First-principles data

## tetragonal CrGeO6Sb in P42nm, #102
r2SCAN+U results
highest magnetic moment on any atom: 2.43 μ_B
net magnetization: 0.00 T
energy gain of the FM state over the most stable alternative spin configuration: -2 meV per magnetic atom

## tetragonal Cr2O6Ta in P42/mnm, #136
r2SCAN+U+rVV10 results
highest magnetic moment on any atom: 2.15 μ_B
net magnetization: 0.63 T
abs((N_↑ − N_↓)/(N_↑ + N_↓)) at EF: 100 %
energy gain of the FM state over the most stable alternative spin configuration: 36 meV per magnetic atom

## beta-pyrochlore CsO6Os2
DFT-r2SCAN results
highest magnetic moment on any atom: 0.65 μ_B
net magnetization: 0.00 T
abs((N_↑ − N_↓)/(N_↑ + N_↓)) at EF: 0.0 %
energy gain of the FM state over the most stable alternative spin configuration: -52 meV per magnetic atom

## Zr2FeAl3 in Pmna
DFT-PBE results
highest magnetic moment on any atom: 1.64 μ_B
net magnetization: 0.00 T
abs((N_↑ − N_↓)/(N_↑ + N_↓)) at EF: 0.0 %
energy gain of the FM state over the most stable alternative spin configuration: -38 meV per magnetic atom

## trigonal Mg7O9V2 in P-31m, #162
DFT-PBE results
highest magnetic moment on any atom: 2.00 μ_B
net magnetization: 0.00 T
energy gain of the FM state over the most stable alternative spin configuration: -352 meV per magnetic atom

## rhombohedral Cr2MnNiO6 in R3, #146
r2SCAN+U results
highest magnetic moment on any atom: 2.74 μ_B
net magnetization: 0.85 T
energy gain of the FM state over the most stable alternative spin configuration: -25 meV per magnetic atom

## monoclinic O6ThV2 in C2/m, #12
DFT-r2SCAN results
highest magnetic moment on any atom: 0.74 μ_B
net magnetization: 0.00 T
energy gain of the FM state over the most stable alternative spin configuration: -9 meV per magnetic atom

## tetragonal Ba3Fe3O7 in P4/mmm, #123
r2SCAN+U results
highest magnetic moment on any atom: 3.73 μ_B
net magnetization: 0.00 T
energy gain of the FM state over the most stable alternative spin configuration: -194 meV per magnetic atom

## orthorhombic CoNi2V in Cmcm, #63
DFT-r2SCAN results
highest magnetic moment on any atom: 1.36 μ_B
net magnetization: 0.00 T
abs((N_↑ − N_↓)/(N_↑ + N_↓)) at EF: 0.0 %

## monoclinic FFe3O4 in Cc, #9
r2SCAN+U results
highest magnetic moment on any atom: 3.90 μ_B
net magnetization: 0.00 T
energy gain of the FM state over the most stable alternative spin configuration: -212 meV per magnetic atom

## rhombohedral NiO6Pb2Sr in R3, #146
r2SCAN+U results
highest magnetic moment on any atom: 1.70 μ_B
net magnetization: 0.00 T
energy gain of the FM state over the most stable alternative spin configuration: -10 meV per magnetic atom

## orthorhombic B4Co2Ru2Y in Pmmn, #59
DFT-r2SCAN results
highest magnetic moment on any atom: 0.49 μ_B
net magnetization: 0.11 T
abs((N_↑ − N_↓)/(N_↑ + N_↓)) at EF: 69 %
energy gain of the FM state over the most stable alternative spin configuration: 6 meV per magnetic atom

## triclinic Cl6FeMn in P1, #1
r2SCAN+U+rVV10 results
remark: the magnetic order is undecided
highest magnetic moment on any atom: 4.00 μ_B
net magnetization: 0.00 T
energy gain of the FM state over the most stable alternative spin configuration: -17 meV per magnetic atom

## Gd2Pt2Pb in P4/mbm
DFT-r2SCAN results
highest magnetic moment on any atom: 7.04 μ_B
net magnetization: 0.00 T
abs((N_↑ − N_↓)/(N_↑ + N_↓)) at EF: 0.0 %
energy gain of the FM state over the most stable alternative spin configuration: -5 meV per magnetic atom

## monoclinic H3IMn2O3 in P21/m, #11
r2SCAN+rVV10 results
highest magnetic moment on any atom: 4.19 μ_B
net magnetization: 0.00 T
energy gain of the FM state over the most stable alternative spin configuration: -23 meV per magnetic atom

## monoclinic AsMnNiO5 in C2/c, #15
PBE+U results
highest magnetic moment on any atom: 3.50 μ_B
net magnetization: 0.00 T
energy gain of the FM state over the most stable alternative spin configuration: -5 meV per magnetic atom

## MnFeF6 in P-421m
r2SCAN+U results
highest magnetic moment on any atom: 4.06 μ_B
net magnetization: 0.00 T
energy gain of the FM state over the most stable alternative spin configuration: -48.4 meV per magnetic atom

## cubic Fe4Ga4MnRu7 in P-43m, #215
DFT-r2SCAN results
highest magnetic moment on any atom: 3.73 μ_B
net magnetization: 0.61 T
abs((N_↑ − N_↓)/(N_↑ + N_↓)) at EF: 72 %
energy gain of the FM state over the most stable alternative spin configuration: -57 meV per magnetic atom

## monoclinic ferric oxide (Fe2O3) in C2/c, #15
r2SCAN+U results
highest magnetic moment on any atom: 3.90 μ_B
net magnetization: 0.00 T
energy gain of the FM state over the most stable alternative spin configuration: -216.4 meV per magnetic atom
experimental value: Fe2O3 (α, R-3c): ordered moment = 4.9 μB (for Fe); Fe2O3 (γ, Fd-3m): saturation magnetisation = 0.5 T (powder, acicular recording particles, rounded value)

## cubic B6Co21MnMo in F-43m, #216
DFT-r2SCAN results
highest magnetic moment on any atom: 3.51 μ_B
net magnetization: 1.25 T
abs((N_↑ − N_↓)/(N_↑ + N_↓)) at EF: 56 %
energy gain of the FM state over the most stable alternative spin configuration: 23 meV per magnetic atom

## tetragonal F6NiPdRb2 in P4/mmm, #123
r2SCAN+U results
highest magnetic moment on any atom: 1.72 μ_B
net magnetization: 0.00 T
energy gain of the FM state over the most stable alternative spin configuration: -201 meV per magnetic atom

## Fe5Nb2O12 in R3
r2SCAN+rVV10 results
highest magnetic moment on any atom: 3.80 μ_B
net magnetization: 0.22 T
abs((N_↑ − N_↓)/(N_↑ + N_↓)) at EF: 58 %
energy gain of the FM state over the most stable alternative spin configuration: -170.3 meV per magnetic atom

## TiAuGa in P63/mmc
DFT-r2SCAN results
highest magnetic moment on any atom: 0.90 μ_B
net magnetization: 0.00 T
abs((N_↑ − N_↓)/(N_↑ + N_↓)) at EF: 0.0 %
energy gain of the FM state over the most stable alternative spin configuration: -19 meV per magnetic atom

## antiperovskite CFe3Zn
DFT-PBE results
highest magnetic moment on any atom: 1.34 μ_B
net magnetization: 0.89 T
abs((N_↑ − N_↓)/(N_↑ + N_↓)) at EF: 85 %
energy gain of the FM state over the most stable alternative spin configuration: 49 meV per magnetic atom